Simulation summary

When Mn2Pd5Ge (Pbam) is calculated with r2SCAN, the mean Mn Bader volume is 10.8 Å³, the mean Pd Bader volume is 16.7 Å³ and the mean Ge Bader volume is 13.5 Å³.
When La5Ni4 (C2/m, #12) is calculated with r2SCAN, the mean La Bader volume is 26.5 Å³ and the mean Ni Bader volume is 22.4 Å³.
We ran r2SCAN on Y2Al2Ge3 (C2/m, #12) and found that its mean Y Bader volume is 16.4 Å³, its mean Al Bader volume is 9.6 Å³ and its mean Ge Bader volume is 32.4 Å³.
When C4H11NO2 (P2_1/c, #14) is calculated with r2SCAN+rVV10, the mean C Bader volume is 7.4 Å³, the mean H Bader volume is 5.3 Å³, the mean O Bader volume is 15.6 Å³ and the mean N Bader volume is 14.0 Å³.
We ran r2SCAN on Y2Mn4Cu3C3 (C2/c, #15) and found that its mean Y Bader volume is 13.8 Å³, its mean Mn Bader volume is 10.8 Å³, its mean Cu Bader volume is 16.9 Å³ and its mean C Bader volume is 11.3 Å³.
When C13H16ClN3O2S (P-1, #2) is calculated with r2SCAN+rVV10, the mean C Bader volume is 9.3 Å³, the mean H Bader volume is 5.4 Å³, the mean O Bader volume is 17.7 Å³, the mean N Bader volume is 13.4 Å³, the mean S Bader volume is 31.0 Å³ and the mean Cl Bader volume is 30.2 Å³.
We ran r2SCAN on V6C2N (P-3m1, #164) and found that its mean V Bader volume is 10.7 Å³, its mean C Bader volume is 10.6 Å³ and its mean N Bader volume is 9.9 Å³.
When Y2Fe12As7 (P-6, #174) is calculated with r2SCAN, the mean Y Bader volume is 14.4 Å³, the mean Fe Bader volume is 12.2 Å³ and the mean As Bader volume is 19.5 Å³.
We ran r2SCAN on ScPt2Au (I-4m2, #119) and found that its mean Sc Bader volume is 9.5 Å³, its mean Pt Bader volume is 19.1 Å³ and its mean Au Bader volume is 18.4 Å³.
When TiPtZn2 (P2_1/m, #11) is calculated with r2SCAN, the mean Ti Bader volume is 10.0 Å³, the mean Pt Bader volume is 22.3 Å³ and the mean Zn Bader volume is 13.4 Å³.
When Ca3V5O12 (C2/c) is calculated with r2SCAN+U, the mean Ca Bader volume is 11.4 Å³, the mean V Bader volume is 8.2 Å³ and the mean O Bader volume is 13.7 Å³.
When Y6PtAs2S3 (C2/m, #12) is calculated with r2SCAN, the mean Y Bader volume is 15.3 Å³, the mean Pt Bader volume is 34.1 Å³, the mean As Bader volume is 32.1 Å³ and the mean S Bader volume is 28.5 Å³.
When Ba3Fe2PdO9 (P-3m1, #164) is calculated with r2SCAN+U, the mean Ba Bader volume is 20.2 Å³, the mean Fe Bader volume is 7.2 Å³, the mean Pd Bader volume is 10.7 Å³ and the mean O Bader volume is 11.7 Å³.
We ran r2SCAN+rVV10 on BaAl2Te4 (Cccm, #66) and found that its mean Ba Bader volume is 29.4 Å³, its mean Al Bader volume is 8.1 Å³ and its mean Te Bader volume is 49.0 Å³.
When Eu(OH)2Cl (P2_1/m, #11) is calculated with r2SCAN, the mean Eu Bader volume is 15.1 Å³, the mean O Bader volume is 13.1 Å³, the mean H Bader volume is 2.4 Å³ and the mean Cl Bader volume is 27.1 Å³.
We ran r2SCAN on NaCuSc2Se4 (Cmcm, #63) and found that its mean Na Bader volume is 9.7 Å³, its mean Cu Bader volume is 13.7 Å³, its mean Sc Bader volume is 10.9 Å³ and its mean Se Bader volume is 32.0 Å³.
When Y2AuZn4Al3 (P-4m2, #115) is calculated with r2SCAN, the mean Y Bader volume is 16.8 Å³, the mean Au Bader volume is 26.1 Å³, the mean Zn Bader volume is 21.2 Å³ and the mean Al Bader volume is 13.4 Å³.
When LaMg2Zn (F-43m) is calculated with r2SCAN, the mean La Bader volume is 27.3 Å³, the mean Mg Bader volume is 17.5 Å³ and the mean Zn Bader volume is 33.3 Å³.
We ran r2SCAN on MoNi (Cmcm, #63) and found that its mean Mo Bader volume is 14.2 Å³ and its mean Ni Bader volume is 11.6 Å³.
When Ba3La3MgTe8 (R-3m, #166) is calculated with r2SCAN+rVV10, the mean Ba Bader volume is 29.5 Å³, the mean La Bader volume is 24.2 Å³, the mean Mg Bader volume is 7.6 Å³ and the mean Te Bader volume is 51.8 Å³.
When ScMg6Zr (P4/mmm) is calculated with r2SCAN, the mean Sc Bader volume is 18.5 Å³, the mean Mg Bader volume is 17.3 Å³ and the mean Zr Bader volume is 57.9 Å³.
We ran r2SCAN on LaErS3 (Pnma, #62) and found that its mean La Bader volume is 20.6 Å³, its mean Er Bader volume is 14.8 Å³ and its mean S Bader volume is 27.6 Å³.
We ran r2SCAN on BaNi2SbAs (I4mm) and found that its mean Ba Bader volume is 26.9 Å³, its mean Ni Bader volume is 14.6 Å³, its mean Sb Bader volume is 29.4 Å³ and its mean As Bader volume is 24.1 Å³.
We ran r2SCAN on SrPd3Zn2 (P6/mmm, #191) and found that its mean Sr Bader volume is 18.8 Å³, its mean Pd Bader volume is 21.0 Å³ and its mean Zn Bader volume is 13.8 Å³.
When Kurrol's salt (NaPO3) (P21/c) is calculated with r2SCAN, the mean Na Bader volume is 9.0 Å³, the mean P Bader volume is 2.9 Å³ and the mean O Bader volume is 17.4 Å³.
When MgRhPdAl (F-43m, #216) is calculated with r2SCAN, the mean Mg Bader volume is 4.9 Å³, the mean Rh Bader volume is 23.2 Å³, the mean Pd Bader volume is 21.8 Å³ and the mean Al Bader volume is 7.0 Å³.
When C8H8Cl3N3O4S2 (P-1, #2) is calculated with r2SCAN+rVV10, the mean C Bader volume is 9.2 Å³, the mean H Bader volume is 4.3 Å³, the mean O Bader volume is 17.9 Å³, the mean N Bader volume is 14.4 Å³, the mean S Bader volume is 5.5 Å³ and the mean Cl Bader volume is 29.3 Å³.
When Sr2Cu2ZnAl (Ibam, #72) is calculated with r2SCAN, the mean Sr Bader volume is 23.8 Å³, the mean Cu Bader volume is 32.1 Å³, the mean Zn Bader volume is 18.1 Å³ and the mean Al Bader volume is 13.6 Å³.
We ran r2SCAN+rVV10 on Cd3In2Se3S3 (R3, #146) and found that its mean Cd Bader volume is 21.2 Å³, its mean In Bader volume is 19.8 Å³, its mean Se Bader volume is 33.8 Å³ and its mean S Bader volume is 33.5 Å³.
When Mg2Rh3Sb (Cmmm) is calculated with r2SCAN, the mean Mg Bader volume is 5.3 Å³, the mean Rh Bader volume is 21.7 Å³ and the mean Sb Bader volume is 16.9 Å³.
When LaCrIrO6 (P-31c, #163) is calculated with r2SCAN+U, the mean La Bader volume is 19.2 Å³, the mean Cr Bader volume is 7.3 Å³, the mean Ir Bader volume is 10.9 Å³ and the mean O Bader volume is 13.5 Å³.
When TbFe2Si2 (I4/mmm, #139) is calculated with r2SCAN, the mean Tb Bader volume is 15.9 Å³, the mean Fe Bader volume is 13.3 Å³ and the mean Si Bader volume is 17.9 Å³.